Computed values

Within GGA-PBEsol, the (11-20) surface of Hg2STe [R3m] (6.6 Å film) is found to have an ionization energy of 5.21 eV.

A 2D slab of GeBiSbTe4 [R3m, #160] (1L) was studied in DFT-LDA (remark: doubtful), where its ionization energy equals 5.38 eV.

The (11-20) surface of alpha-GeTe [R3m] (10.6 Å film) was studied in GGA-PBEsol, where its ionization energy equals 4.89 eV.

Within GGA-PBEsol, GaInPAs (11-20) [P3m1, #156] (8.3 Å thin film) is found to have an ionization energy of 5.29 eV.

Within PBE0@PBE, BAlN2 (100) [Pmn21, #31] (12.7 Å thin film) is found to have an ionization energy of 6.22 eV.

Within DFT-LDA, hafnium oxysulfide (001) [P213, #198] (11.3 Å thin film) is found to have an ionization energy of 5.38 eV.

Within MS2, a 2D slab of 1T-hafnium disulphide [P-3m1, #164] (1L) is found to have an ionization energy of 6.63 eV.

The (100) surface of SiGe [C2/m] (12.8 Å film, hydrogen-capped) was studied in AM05, where its ionization energy equals 4.40 eV.

SnPbS2 (10-10) [R-3m, #166] (4.8 Å thin film) was studied in LAK, where its ionization energy equals 4.92 eV.

Ga3P2As (100) [I-4m2, #119] (7.8 Å thin film) was studied in vdW-DF-C09, where its ionization energy equals 5.09 eV.

A 2D slab of Ge2AsP was studied in GGA-PBE, where its ionization energy equals 5.40 eV.

2H-silicon carbide (10-10) [P63mc, #186] (slab thickness 5.4 Å, H-passivated) was studied in HSE06@PBE, where its ionization energy equals 5.68 eV.

chalcopyrite magnesium silicon nitride (110) (8.2 Å thin film) was studied in GGA-PBE, where its ionization energy equals 5.29 eV.

Within GGA-PBEsol, Pb5SSe2Te2 (11-20) [R3m, #160] (4.4 Å thin film) is found to have an ionization energy of 4.79 eV.

α′-gallium sesquisulfide (010) [Cc, #9] (12.8 Å thin film) was studied in HSE06@PBE, where its ionization energy equals 6.61 eV.

zinc-blende aluminium phosphide (110) [F-43m, #216] (9.7 Å thin film) was studied in GGA-PBE, where its ionization energy equals 5.71 eV.

The (010) surface of orthorhombic BaI2 [Pnma] (8.2 Å film) was studied in GGA-PBE, where its ionization energy equals 6.65 eV.

The (0001) surface of InCu3O2 [R-3m] (13.0 Å film) was studied in GGA-PBEsol, where its ionization energy equals 4.33 eV.

Within vdW-DF2, the (110) surface of Cs2SiF6 [Fm-3m] (9.4 Å film) is found to have an ionization energy of 8.14 eV.

A 2D slab of PbSiAs2 [R3m, #160] (1L) was studied in PBE+D3(BJ) (remark: doubtful), where its ionization energy equals 3.79 eV.

Within r²SCAN, diamond-cubic germanium (001) (slab thickness 13.0 Å, H-passivated) is found to have an ionization energy of 4.80 eV.

A 2D slab of Ga5In3Se8 was studied in PBE0@PBE, where its ionization energy equals 6.75 eV.

The (100) surface of Te2Se [C2] (10.8 Å film) was studied in LDA+SOC, where its ionization energy equals 4.86 eV.

The (100) surface of BaSeO3 [P21/m] (8.9 Å film) was studied in PBE0@PBE, where its ionization energy equals 6.37 eV.

Within HSE06@PBE, a 2D slab of tungsten dibromide dioxide [Pmma, #51] (2 layers thick) is found to have an ionization energy of 7.50 eV.

AlGaNAs (11-20) [P3m1, #156] (5.4 Å thin film) was studied in GGA-PBE, where its ionization energy equals 4.97 eV.

Within GGA-PBEsol, the (10-10) surface of Ce2ZrO6 [P-3m1] (6.6 Å film) is found to have an ionization energy of 5.79 eV.

alpha-cristobalite silicon dioxide (001) [P41212, #92] (8.8 Å thin film) was studied in GGA-PBEsol, where its ionization energy equals 8.07 eV. In the lab, SiO2 (amorphous) shows an ionisation energy of 9.4 eV.

Within DFT-LDA, the (001) surface of orthorhombic Ag2SO4 [Fddd] (9.2 Å film) is found to have an ionization energy of 6.65 eV.

A thin film exposing the (0001) face of carbon dioxide (thickness ~8 Å, Se replacing the outermost O atoms) was studied in PW91, where its ionization energy equals 5.07 eV.

Tl2ClBr (11-20) [R-3m, #166] (9.1 Å thin film) was studied in GGA-PBE, where its ionization energy equals 5.46 eV.

Within HSE, the (111) surface of diamond cubic Si [Fd-3m] (18.9 Å film, hydrogen-capped) is found to have an ionization energy of 5.12 eV.